DFT results

According to r2SCAN+rVV10, the etch step *PtCl2 + *Cl → PtCl3(g) (the Pt is an adatom, and takes Cl from the terrace) on Pt(111) bearing 5.6 terrace Cl per nm² (1.07 nm² slab cell) (remark: its electronic state is in doubt) has a q_Bader(Pt, reacting atom) at the TS of 0.51 e and a q_Bader(Cl, reacting atom) at the TS of -0.37 e.